At the HSE06-D3(BJ)//r²SCAN+rVV10 level, the reaction O-[C4H12NSi]* + Ru(EtCp)2 → O-Ru(EtCp)* + [C4H12NSi]EtCp (Ru(EtCp)2 = bis(ethylcyclopentadienyl)ruthenium) at a full inhibitor layer of bis(dimethylamino)dimethylsilane (bound by SiMe2(NMe2)2 + H* → SiC4H12N* + C2H7N; 2.0 per nm²) on β-Si3N4(0001) with 6.0 OH and 6.0 NH per nm² (1.50 nm² cell) (remark: not checked against measurements; from a constrained structure, not a true saddle; the slab has a lower form) shows an apparent barrier (transition state vs. separated reactants) of 8.15 eV and a surface reaction barrier starting from the adsorbed state of 8.82 eV.
At the optB88-vdW//r²SCAN+rVV10 level, the reaction [C2H5O]* + Ru(dmbd)(CO)3 → [C2H5O]Ru(dmbd)(CO)2* + CO (Ru(dmbd)(CO)3 = tricarbonyl(2,3-dimethylbutadiene)ruthenium) at a full inhibitor layer of ethanol (bound by EtOH → C2H5O* + ½ H2; 5.7 per nm²) on clean Ru(0001) surface (lateral cell area: 1.57 nm²) (remark: not checked against measurements; a spectator ligand has slipped on or left its metal; an unconfirmed saddle) shows an apparent barrier (transition state vs. separated reactants) of 1.76 eV and a surface reaction barrier starting from the adsorbed state of 2.36 eV.
At the r²SCAN+rVV10 level, the reaction B-O + NH3 → B-NH2 + H-O of one molecule with one B-O bond in BSG (Si₃₀B₈O₇₂, B:Si = 4:15) (local environment of one typical 1.36 Å bond: 3 O around the attacked B, 1 B and 1 Si around the departing O, with a 143° bond angle at the latter) (remark: barely checked against measurements; the glass is a bond-switching model; probably about 0.2 eV too low, to judge by coupled cluster on molecules) shows a transition-state energy relative to the gas-phase molecule and pristine glass of 0.72 eV and an E_a (from the molecule's lowest state next to the bond) of 1.56 eV.
At the ωB97M-V//r²SCAN+rVV10 level, the reaction Mo(CO)6 → Mo(CO)5* + CO at a full inhibitor layer of butylamine (bound by BuNH2 + OH* → C4H10N* + H2O; 3.6 per nm²), less one molecule per cell, on a-Al₂O₃ with an OH site density of 7.2 sites/nm² (lateral cell area: 1.11 nm²) (remark: not checked against measurements; an unconfirmed saddle; one patch of a glass that a learned potential made; the slab has a lower form) shows an apparent barrier (transition state vs. separated reactants) of 0.36 eV and a surface reaction barrier starting from the adsorbed state of 1.09 eV.
At the PBE0-D3(BJ) on r²SCAN+rVV10 geometries level, the reaction Si-O + H2O → Si-OH + H-O of one molecule with one Si-O bond in amorphous Y2Si2O7 (mean over 2 typical bonds) (remark: barely checked against measurements; a learned potential made the glass; probably about 0.2 eV too low, to judge by coupled cluster on molecules; the search is unsure in glasses with a metal; many such bonds gave no path; the molecule may have easier ways to react; at some sites a higher saddle may lie on the way) shows a transition-state energy relative to the gas-phase molecule and pristine glass of 1.42 eV.
According to r²SCAN on r²SCAN+rVV10 geometries, the reaction Si-O + HF → Si-F + H-O of one molecule with one Si-O bond in Si₂₈B₆P₄O₇₅ glass (a borophosphosilicate with Si, B and P in the atomic proportions 14:3:2) (single 1.63 Å bond picked for low TS energy, attacked Si 4-fold coordinated by O, leaving O 2-fold coordinated by Si, bond angle at that O 126°) (remark: barely checked against measurements; the glass is a bond-switching model; probably about 0.2 eV too low, to judge by coupled cluster on molecules; the highest of 2 saddles) has a transition-state energy relative to the gas-phase molecule and pristine glass of 0.64 eV and an E_a (from the molecule's lowest state next to the bond) of 0.81 eV.
According to r²SCAN+rVV10, the reaction MoCl5 → MoCl4* + Cl* at a full inhibitor layer of aniline (bound by aniline → C6H6N* + ½ H2; 2.6 per nm²) on clean Mo(110) surface (lateral cell area: 1.54 nm²) (remark: not checked against measurements; from a constrained structure, not a true saddle; the inhibitors move aside, over an unknown barrier; the top may be a constrained point on the way into the layer) has an apparent barrier (transition state vs. separated reactants) of 0.11 eV.
According to r²SCAN+rVV10, the reaction C-H* + RuO4 → C-(RuO4·H)* at a full inhibitor layer of HCOOH (bound by HCOOH + OH* → CHO2* + H2O; 1.4 per nm²), less one molecule per cell, on amorphous SiO₂ with a methylated surface, used as a model of SiOCH, having 2.8 Si-CH₃ and 1.4 OH per square nanometer (lateral cell area: 1.45 nm²) (remark: not checked against measurements; one patch of a glass that a learned potential made; the slab may have a lower form) has an apparent barrier (transition state vs. separated reactants) of 0.78 eV, a surface reaction barrier starting from the adsorbed state of 1.36 eV, a TS energy on the inhibited surface relative to that on the uninhibited surface, each at its best site of 0.00 eV and an adsorbed-product state energy with respect to the isolated reactants of -0.90 eV.
At the optB88-vdW//r²SCAN+rVV10 level, the reaction Ru(tmm)(CO)3 → Ru(tmm)(CO)2* + CO (Ru(tmm)(CO)3 = tricarbonyl(trimethylenemethane)ruthenium) at a full inhibitor layer of trimethoxy(propyl)silane (bound by Si(nPr)(OMe)3 + H* → SiC5H13O2* + CH4O; 2.5 per nm²), less one molecule per cell, on a-HfO₂ with an OH site density of 6.7 sites/nm² (lateral cell area: 1.19 nm²) (remark: not checked against measurements; one patch of a glass that a learned potential made) shows an apparent barrier (transition state vs. separated reactants) of 1.13 eV, a surface reaction barrier starting from the adsorbed state of 2.03 eV, a TS energy on the inhibited surface relative to that on the uninhibited surface, each at its best site of 0.56 eV, an adsorbed-product state energy with respect to the isolated reactants of 0.91 eV and a ΔE_rxn (separated reactants → separated products) of 1.08 eV.
According to optB88-vdW//r²SCAN+rVV10, the reaction [C2H5S]* + Hf(NMe2)4 → NMe2* + [C2H5S]Hf(NMe2)3 (Hf(NMe2)4 = tetrakis(dimethylamido)hafnium) at a full inhibitor layer of diethyl sulfide (bound by Et2S → C2H5S* + C2H5*; 2.7 per nm²), less one molecule per cell, on clean W(110) surface (lateral cell area: 1.48 nm²) (remark: not checked against measurements; from a constrained structure, not a true saddle; the products lie above the transition state) has an apparent barrier (transition state vs. separated reactants) of 0.30 eV.
According to rev-vdW-DF2//r²SCAN+rVV10, the reaction O-H* + MoCl5 → O-MoCl4* + HCl at a full inhibitor layer of acetylacetone (enol) (bound by Hacac + OH* → C5H7O2* + H2O; 2.8 per nm²), less one molecule per cell, on Cu₂O(100) slab with 5.6 bridge-bonded OH per nm² (native Cu oxide model) (lateral cell area: 1.43 nm²) (remark: not checked against measurements; an unconfirmed saddle) has an apparent barrier (transition state vs. separated reactants) of -0.92 eV, a surface reaction barrier starting from the adsorbed state of 0.90 eV and a TS energy on the inhibited surface relative to that on the uninhibited surface, each at its best site of 0.57 eV.
According to optB88-vdW//r²SCAN+rVV10, the reaction Hf(NEtMe)4 → C12H31HfN4* + H* (by C-H scission; Hf(NEtMe)4 = tetrakis(ethylmethylamido)hafnium) at a full inhibitor layer of ethanol (bound by EtOH → C2H5O* + ½ H2; 4.7 per nm²), less one molecule per cell, on clean Cu(111) surface (lateral cell area: 1.48 nm²) (remark: not checked against measurements) has an apparent barrier (transition state vs. separated reactants) of 0.13 eV, a surface reaction barrier starting from the adsorbed state of 1.36 eV and a TS energy on the inhibited surface relative to that on the uninhibited surface, each at its best site of 1.06 eV.